Simulation summary

According to HSE06 on r2SCAN geometries, an O atom (bonded to 2 In and 2 Ga; to 1 In and 2 Ga without the defect; 3.37 Å from the defect) at an O vacancy (charge +2; the missing O was bonded to 1 In and 2 Ga; nearest metals Ga at 1.9 Å, In at 2.0 Å, Ga at 2.2 Å, In at 2.9 Å and Ga at 3.6 Å) in amorphous mixed oxide of indium, gallium and zinc in the atomic proportions 2:3:1 (remark: such values missed their lab check; a learned potential made the glass; includes a lasting rearrangement of the glass) has a ¹⁷O NMR quadrupolar coupling parameter C_Q of -2.76 MHz.
At the LAK on r2SCAN geometries level, an O atom (bonded to 1 In and 2 Ga; 3.38 Å from the defect) at an O vacancy (charge +2; the missing O was bonded to 3 Ga; nearest metals Ga at 1.7 Å, Ga at 2.3 Å, Ga at 2.3 Å, Ga at 3.4 Å and Ga at 3.6 Å) in amorphous mixed oxide of indium, gallium and zinc in the atomic proportions 1:4:1 (remark: such values missed their lab check; a learned potential made the glass; the sign means little, as η is near 1) shows a ¹⁷O NMR quadrupolar coupling parameter C_Q of -2.83 MHz.